RuCp2 adsorbed on fluorinated α-Al2O3(1-102), with 8.2 terminal F and 8.2 bridging F per nm², associative (non-dissociative) adsorption at 0.82 nm⁻² by rev-vdW-DF2//r2SCAN+rVV10 (remark: not checked against measurements; the clean slab may have lower forms; the surface is metastable, as it has a lower form; a bond of the surface opens) -> binding energy to the surface (negative if bound) -2.21 eV
Ru(C6H6)(chd) adsorbed on Ru(10-15) precovered with 5.9 O per nm², 1.69 nm² cell, chd: 1,3-cyclohexadiene by r2SCAN+rVV10//rev-vdW-DF2 (remark: the same calculation in rev-vdW-DF2 missed its lab check on clean surfaces; the layer rearranges into a higher form than its reference, and a lower one may exist; an adsorbate's ring lies on the surface, and has nearly left its metal; the search may have missed a lower arrangement of the layer) -> ΔE_ads (negative for stable adsorption) -3.65 eV
GeH₄ on hydroxylated wurtzite ZnO(0001) (5.6 bridging OH/nm²), associative (non-dissociative) adsorption at 0.92 nm⁻² by r2SCAN+rVV10 (remark: not checked against measurements; the slab has an unscreened polarization field) -> binding energy to the surface (negative if bound) -0.39 eV
SiCl4 adsorbed on Si-terminated tetragonal MoSi2(112) precovered with 14.5 F per nm², 1.24 nm² cell by optB88-vdW//rev-vdW-DF2 (remark: the same calculation in rev-vdW-DF2 missed its lab check on clean surfaces; the surface itself rearranges; the layer has a lower arrangement that the search missed; may include a further rebuilding of the surface) -> ΔE_ads (negative for stable adsorption) -0.53 eV, coverage-induced change in adsorption energy from the clean surface (positive if weaker) -0.02 eV